| crystal | symmetry | theory | shear modulus [GPa] | Young's modulus [GPa] | expt. |
|---|---|---|---|---|---|
| tetragonal Er$_{2}$CuCd | P4/mmm | r2SCAN meta-GGA | 34 | 88 | - |
| cubic HfNbFe$_{4}$ | F$\bar{4}$3m | r2SCAN meta-GGA | 95 | 239 | - |
| monoclinic Bi$_{4}$Mn$_{3}$ScO$_{12}$ | C2 | r2SCAN meta-GGA | 59 | 148 | - |
| monoclinic AgCuHgSiS$_{4}$ | Pc | r2SCAN meta-GGA | 22 | 60 | - |
| cubic VRh$_{3}$ | Pm$\bar{3}$m | r2SCAN meta-GGA | 170 | 425 | - |
| monoclinic TiV$_{5}$C$_{4}$ | C2/m | r2SCAN meta-GGA | 114 | 293 | - |
| monoclinic chromium(III) tetraphosphate | P2$_{1}$/c | r²SCAN+U | 58 | 136 | - |
| half-Heusler MgNiSb | F$\bar{4}$3m | DFT (PBEsol) | 49 | 125 | - |
| Sn2O3 | R-3 | r²SCAN+rVV10 | 24 | 59 | - |
| SrRhBi2 | Cmcm | r²SCAN+rVV10 | 23 | 61 | - |
| tetragonal ScTi$_{2}$Al$_{5}$ | P4/mmm | r2SCAN meta-GGA | 75 | 181 | - |
| Pd2In3 | P-3m1 | r2SCAN meta-GGA | 44 | 115 | - |
| SiTe2 | C2/c | r²SCAN+rVV10 | 13 | 33 | - |
| cesium silver bismuth bromide double perovskite | - | r²SCAN+rVV10 | 11 | 29 | Young's modulus = 22.6 GPa |
| hexagonal Hf$_{2}$Sn | P6$_{3}$/mmc | r²SCAN+rVV10 | 63 | 162 | - |
| orthorhombic HfCrB$_{4}$ | Cmmm | DFT (PBEsol) | 226 | 531 | - |
| monoclinic Ag$_{2}$CdSiTe$_{3}$S | Cm | r²SCAN+rVV10 | 14 | 39 | - |
| rhombohedral LiScS$_{2}$ | R$\bar{3}$m | r2SCAN meta-GGA | 39 | 97 | - |
| trigonal Mg$_{2}$Ti$_{3}$O$_{8}$ | P31c | r²SCAN+rVV10 | 68 | 174 | - |
| Ti3Zn2Ga | Cmmm | DFT (PBEsol) | 54 | 142 | - |
| tetragonal ScSbSe | P4/nmm | r²SCAN+rVV10 | 42 | 103 | - |
| monoclinic Pr$_{4}$Co$_{2}$Sn$_{5}$ | C2/m | r2SCAN meta-GGA | 39 | 98 | - |
| orthorhombic CaFeOSe | Pnma | r2SCAN meta-GGA | 31 | 80 | - |
| triclinic CdIn$_{3}$AsTe$_{4}$ | P1 | r2SCAN meta-GGA | 16 | 41 | - |